Computed values

[PBE0-D3(BJ) on r²SCAN+rVV10 geometries] amorphous SiOCN network in which 11% of the atoms are hydrogen (simulation cell Si₄₀O₄₀N₁₈C₁₀H₁₄), one Ne atom, at one cell's bottleneck, in a ring of 8 Si, 1 C, 2 N and 5 O atoms, centred 2.13 Å from the nearest atom of the undisturbed glass, closest contact Ne to H 2.23 Å (remark: not checked against measurements; the glass is a bond-switching model): Ea for permeation (highest transition state on the easiest route through the glass vs. the free gas) = 0.10 eV, diffusion barrier (highest point on the lowest-barrier path through the glass, relative to the lowest-energy site) = 0.19 eV
[rev-vdW-DF2 on r²SCAN+rVV10 geometries] amorphous SiO₂ (OH/Si = 1/6, modeled as Si₃₆O₇₅H₆), one Kr atom (remark: not checked against measurements; the glass is a bond-switching model): gas permeation barrier, taken as the maximum insertion energy along the easiest path through the glass with respect to the free gas (median of 5 supercells) = 1.40 eV, median diffusion barrier over 5 cells (highest point on the lowest-barrier path through the glass, relative to the lowest-energy site) = 1.73 eV
[PBE0-D3(BJ) on r²SCAN+rVV10 geometries] amorphous organosilicate dielectric (SiCOH) averaging 0.67 methyl groups per silicon atom (simulated as Si₂₇C₁₈O₄₅H₅₄), one Ar atom, at one cell's bottleneck, centred 1.14 Å from the nearest atom of the undisturbed glass, closest contact Ar to H 2.66 Å (remark: not checked against measurements; the glass is a bond-switching model): Ea for permeation (highest transition state on the easiest route through the glass vs. the free gas) = 0.71 eV, diffusion barrier (highest point on the lowest-barrier path through the glass, relative to the lowest-energy site) = 0.83 eV
[PBE0-D3(BJ) on r²SCAN+rVV10 geometries] FSG dielectric (SiOF) with [F] = 7 at.% (Si₃₆F₈O₆₈), one Ne atom, at one cell's bottleneck, in a ring of 8 Si and 8 O atoms, centred 2.38 Å from the nearest atom of the undisturbed glass, closest contact Ne to O 2.58 Å (remark: not checked against measurements; the glass is a bond-switching model): Ea for permeation (highest transition state on the easiest route through the glass vs. the free gas) = 0.16 eV, diffusion barrier (highest point on the lowest-barrier path through the glass, relative to the lowest-energy site) = 0.23 eV
[r²SCAN on r²SCAN+rVV10 geometries] hydrogenated amorphous SiCN with 39 atomic percent hydrogen (simulated as Si₃₆N₂₂C₂₈H₅₄), one Xe atom, at one cell's bottleneck, in a ring of 13 Si, 10 C and 3 N atoms, centred 1.63 Å from the nearest atom of the undisturbed glass, closest contact Xe to H 2.60 Å (remark: not checked against measurements; the glass is a bond-switching model): Ea for permeation (highest transition state on the easiest route through the glass vs. the free gas) = 1.80 eV, diffusion barrier (highest point on the lowest-barrier path through the glass, relative to the lowest-energy site) = 1.69 eV
[r²SCAN on r²SCAN+rVV10 geometries] borophosphosilicate glass (BPSG) with 3 B and 2 P atoms per 14 Si atoms (Si₂₈B₆P₄O₇₅ cell), one Cl2 molecule, at one cell's bottleneck, in a ring of 8 Si, 1 P and 9 O atoms, centred 2.29 Å from the nearest atom of the undisturbed glass, closest contact Cl to O 2.68 Å (remark: not checked against measurements; the glass is a bond-switching model; bonds of the glass change; a lower path may be missing): Ea for permeation (highest transition state on the easiest route through the glass vs. the free gas) = 2.46 eV, diffusion barrier (highest point on the lowest-barrier path through the glass, relative to the lowest-energy site) = 2.65 eV
[r²SCAN on r²SCAN+rVV10 geometries] amorphous HfO2, one H2 molecule, at one cell's bottleneck, in a ring of 4 Hf and 4 O atoms, centred 1.28 Å from the nearest atom of the undisturbed glass, closest contact H to O 1.48 Å (remark: not checked against measurements; a learned potential made the glass; bonds of the glass change; for the intact gas, which may also react with the glass): Ea for permeation (highest transition state on the easiest route through the glass vs. the free gas) = 2.62 eV, diffusion barrier (highest point on the lowest-barrier path through the glass, relative to the lowest-energy site) = 2.11 eV
[r²SCAN+rVV10] amorphous SiO2 of low density, one HCl molecule, at one cell's bottleneck, in a ring of 10 Si and 10 O atoms, centred 2.72 Å from the nearest atom of the undisturbed glass, closest contact H to O 2.35 Å (remark: not checked against measurements; the glass is a bond-switching model): Ea for permeation (highest transition state on the easiest route through the glass vs. the free gas) = -0.13 eV, diffusion barrier (highest point on the lowest-barrier path through the glass, relative to the lowest-energy site) = 0.27 eV, ZPE correction to the activation energy of permeation = 0.04 eV
[PBE0-D3(BJ) on r²SCAN+rVV10 geometries] non-crystalline silicon oxycarbide containing 9 atom % C but no H (simulation cell Si₄₂C₁₀O₆₄), one Kr atom, at one cell's bottleneck, in a ring of 9 Si and 9 O atoms, centred 2.46 Å from the nearest atom of the undisturbed glass, closest contact Kr to O 2.66 Å (remark: not checked against measurements; the glass is a bond-switching model): Ea for permeation (highest transition state on the easiest route through the glass vs. the free gas) = 0.82 eV, diffusion barrier (highest point on the lowest-barrier path through the glass, relative to the lowest-energy site) = 1.16 eV
[PBE0-D3(BJ) on r²SCAN+rVV10 geometries] low-k organosilicate glass (SiCOH) with a 1:3 CH3:Si ratio (Si₃₀C₁₀O₅₅H₃₀ supercell), one Xe atom, at one cell's bottleneck, centred 2.05 Å from the nearest atom of the undisturbed glass, closest contact Xe to H 2.82 Å (remark: not checked against measurements; the glass is a bond-switching model): Ea for permeation (highest transition state on the easiest route through the glass vs. the free gas) = 0.74 eV, diffusion barrier (highest point on the lowest-barrier path through the glass, relative to the lowest-energy site) = 1.02 eV
[r²SCAN+rVV10] Al₃O₃N with an amorphous structure, one H2 molecule, at one cell's bottleneck, in a ring of 4 Al and 4 O atoms, centred 1.89 Å from the nearest atom of the undisturbed glass, closest contact H to O 1.96 Å (remark: not checked against measurements; a learned potential made the glass; bonds of the glass change; for the intact gas, which may also react with the glass): Ea for permeation (highest transition state on the easiest route through the glass vs. the free gas) = 2.42 eV, diffusion barrier (highest point on the lowest-barrier path through the glass, relative to the lowest-energy site) = 2.09 eV, ZPE correction to the activation energy of permeation = 0.25 eV
[r²SCAN+rVV10] amorphous hydrogenated silicon nitride (SiN:H) with 20 atomic percent hydrogen (simulation cell Si₄₄N₆₂H₂₆), one N2 molecule, at one cell's bottleneck, in a ring of 6 Si and 6 N atoms, centred 1.52 Å from the nearest atom of the undisturbed glass, closest contact N to H 2.03 Å (remark: not checked against measurements; the glass is a bond-switching model; for the intact gas, which may also react with the glass): Ea for permeation (highest transition state on the easiest route through the glass vs. the free gas) = 3.24 eV, diffusion barrier (highest point on the lowest-barrier path through the glass, relative to the lowest-energy site) = 2.94 eV, ZPE correction to the activation energy of permeation = 0.07 eV